With r2SCAN, we obtain for monoclinic RuFeP4 [P2/m] a calculated E_gap of 0.5 eV.

With WC, we obtain for rhombohedral Ga5P4Sb [R3m] (fixed In5P4Sb cell) a calculated E_gap of 0.0 eV.

Calculations on orthorhombic Rb2SnBrI3 [Immm] with LDA yield a calculated E_gap of 0.9 eV.

With HSE06, we obtain for monoclinic Sr2HfPtO6 [C2/m] ((001) plane strained biaxially by +3%, remaining dimensions unchanged) a calculated E_gap of 3.2 eV.

With rSCAN, we obtain for monoclinic NaAlS2 [C2] (fixed NaAlSe2 cell) a calculated E_gap of 3.6 eV.

With RS-DDH, we obtain for Hf2Se4I3Br [P1] a calculated E_gap of 2.3 eV.

With HSE06, we obtain for monoclinic Zr2Co2NiPd [C2/m] a calculated E_gap of 0.0 eV.

With HSE06, we obtain for orthorhombic Ba2La2AsP [Imma] a calculated E_gap of 0.0 eV.

Calculations on trigonal MgPt3Ag2 [P-3m1] with HSE06 yield a calculated E_gap of 0.0 eV.

With PBEsol, we obtain for trigonal Ti3C2N [P-3m1] (uniaxially strained by +1.6% along [1-100]) a calculated E_gap of 0.0 eV.

With r²SCAN+SOC, we obtain for AuCu4Sb [F-43m] a calculated E_gap of 0.0 eV.

Calculations on monoclinic In5P4Sb [Cm] (uniaxially strained by +3% along [100]) with PBEsol+D3(BJ) yield a calculated E_gap of 0.0 eV.

Calculations on orthorhombic BaCu2Si [Pmmn] (fixed BaNi2Si cell) with HSE06 yield a calculated E_gap of 0.0 eV.

With N12-SX, we obtain for TiHf3 [P4/mmm] a calculated E_gap of 0.0 eV.

With HSE06, we obtain for monoclinic Cd2Zn4S2TeSe3 [C2] (fixed Mg2Zn4S2TeSe3 cell) a calculated E_gap of 2.1 eV.

With v2-sregTM, we obtain for tetragonal Ti2N2O [I4/mmm] a calculated E_gap of 0.9 eV.